## Sc2AsSe (R-3m, no. 166)
r2SCAN meta-GGA results
optical reflectivity R at 450 nm: 33 %
optical reflectivity R at 550 nm: 28 %
optical reflectivity R at 633 nm: 25 %
optical reflectivity R at 650 nm: 25 %

## Y-Sc-Ir-Ga compound Y2ScIr4Ga3 (P-4m2, no. 115)
r2SCAN meta-GGA results
optical reflectivity R at 450 nm: 51 %
optical reflectivity R at 550 nm: 48 %
optical reflectivity R at 633 nm: 50 %
optical reflectivity R at 650 nm: 50 %

## Hf2BiAs (hafnium bismuth arsenide) (R3m, no. 160)
r2SCAN meta-GGA results
optical reflectivity R at 450 nm: 48 %
optical reflectivity R at 550 nm: 51 %
optical reflectivity R at 633 nm: 50 %
optical reflectivity R at 650 nm: 50 %

## Pt4Ba2Ge3As (P-4m2, no. 115)
r2SCAN meta-GGA results
optical reflectivity R at 450 nm: 39 %
optical reflectivity R at 550 nm: 56 %
optical reflectivity R at 633 nm: 59 %
optical reflectivity R at 650 nm: 60 %

## Ta-Co-Al compound TaCo9Al2 (P4/mmm, no. 123)
r2SCAN meta-GGA results
optical reflectivity R at 450 nm: 54 %
optical reflectivity R at 550 nm: 54 %
optical reflectivity R at 633 nm: 58 %
optical reflectivity R at 650 nm: 58 %

## La-Mg-Pd compound LaMgPd (Pnma, no. 62)
r2SCAN meta-GGA results
optical reflectivity R at 450 nm: 48 %
optical reflectivity R at 550 nm: 55 %
optical reflectivity R at 633 nm: 57 %
optical reflectivity R at 650 nm: 58 %

## Ba-Pt-Cu-Al compound Ba2PtCuAl4 (Amm2, no. 38)
r2SCAN meta-GGA results
optical reflectivity R at 450 nm: 43 %
optical reflectivity R at 550 nm: 44 %
optical reflectivity R at 633 nm: 49 %
optical reflectivity R at 650 nm: 51 %

## Ti4NSe5 (C2/m, no. 12)
r2SCAN meta-GGA results
optical reflectivity R at 450 nm: 30 %
optical reflectivity R at 550 nm: 42 %
optical reflectivity R at 633 nm: 48 %
optical reflectivity R at 650 nm: 48 %

## Mg2Sb (magnesium antimonide) (C2/m, no. 12)
r2SCAN meta-GGA results
optical reflectivity R at 450 nm: 52 %
optical reflectivity R at 550 nm: 44 %
optical reflectivity R at 633 nm: 46 %
optical reflectivity R at 650 nm: 45 %

## Ni3Ge (I4/mmm)
r2SCAN meta-GGA results
optical reflectivity R at 450 nm: 50 %
optical reflectivity R at 550 nm: 59 %
optical reflectivity R at 633 nm: 64 %
optical reflectivity R at 650 nm: 64 %

## Ca-Mg-Ga compound Ca3Mg2Ga4 (C2/m, no. 12)
r2SCAN meta-GGA results
optical reflectivity R at 450 nm: 56 %
optical reflectivity R at 550 nm: 58 %
optical reflectivity R at 633 nm: 57 %
optical reflectivity R at 650 nm: 56 %

## La-Ir compound LaIr (Cmcm, no. 63)
r2SCAN meta-GGA results
optical reflectivity R at 450 nm: 60 %
optical reflectivity R at 550 nm: 62 %
optical reflectivity R at 633 nm: 61 %
optical reflectivity R at 650 nm: 61 %

## In4Ga5Sn2 (P2/m)
r2SCAN meta-GGA results
optical reflectivity R at 450 nm: 84 %
optical reflectivity R at 550 nm: 85 %
optical reflectivity R at 633 nm: 86 %
optical reflectivity R at 650 nm: 86 %

## Ta-Nb-Ru-Rh compound TaNbRuRh (I-4m2, no. 119)
r2SCAN meta-GGA results
optical reflectivity R at 450 nm: 62 %
optical reflectivity R at 550 nm: 59 %
optical reflectivity R at 633 nm: 57 %
optical reflectivity R at 650 nm: 56 %

## Ca2RhPt3Ge4 (calcium rhodium platinum germanide) (P-4m2, no. 115)
r2SCAN meta-GGA results
optical reflectivity R at 450 nm: 46 %
optical reflectivity R at 550 nm: 64 %
optical reflectivity R at 633 nm: 60 %
optical reflectivity R at 650 nm: 60 %

## Sr-Ca-Ag-Zn compound Sr2CaAg4Zn3 (P-4m2, no. 115)
r2SCAN meta-GGA results
optical reflectivity R at 450 nm: 73 %
optical reflectivity R at 550 nm: 72 %
optical reflectivity R at 633 nm: 75 %
optical reflectivity R at 650 nm: 76 %

## La-Ni-Al compound LaNi3Al9 (R32, no. 155)
r2SCAN meta-GGA results
optical reflectivity R at 450 nm: 57 %
optical reflectivity R at 550 nm: 56 %
optical reflectivity R at 633 nm: 53 %
optical reflectivity R at 650 nm: 52 %

## Sc2CoP (P21/m)
r2SCAN meta-GGA results
optical reflectivity R at 450 nm: 51 %
optical reflectivity R at 550 nm: 56 %
optical reflectivity R at 633 nm: 57 %
optical reflectivity R at 650 nm: 57 %

## Ca-Sc-In compound Ca4ScIn5 (P4/mmm, no. 123)
r2SCAN meta-GGA results
optical reflectivity R at 450 nm: 55 %
optical reflectivity R at 550 nm: 58 %
optical reflectivity R at 633 nm: 60 %
optical reflectivity R at 650 nm: 59 %

## Ca-Au-Zn compound Ca5Au6Zn (Immm, no. 71)
r2SCAN meta-GGA results
optical reflectivity R at 450 nm: 56 %
optical reflectivity R at 550 nm: 60 %
optical reflectivity R at 633 nm: 61 %
optical reflectivity R at 650 nm: 62 %

## NiAsTe4 (P2/m)
r²SCAN+rVV10 results
optical reflectivity R at 450 nm: 59 %
optical reflectivity R at 550 nm: 52 %
optical reflectivity R at 633 nm: 52 %
optical reflectivity R at 650 nm: 54 %

## Sr-Mg-Zn compound Sr3Mg3Zn8 (Immm, no. 71)
r2SCAN meta-GGA results
optical reflectivity R at 450 nm: 64 %
optical reflectivity R at 550 nm: 70 %
optical reflectivity R at 633 nm: 74 %
optical reflectivity R at 650 nm: 74 %

## Mg-Pt-Zn compound Mg6PtZn5 (P2/m, no. 10)
r2SCAN meta-GGA results
optical reflectivity R at 450 nm: 78 %
optical reflectivity R at 550 nm: 85 %
optical reflectivity R at 633 nm: 85 %
optical reflectivity R at 650 nm: 85 %

## LaFeCo3B (lanthanum iron cobalt boride) (P6/mmm, no. 191)
r2SCAN meta-GGA results
optical reflectivity R at 450 nm: 55 %
optical reflectivity R at 550 nm: 57 %
optical reflectivity R at 633 nm: 54 %
optical reflectivity R at 650 nm: 54 %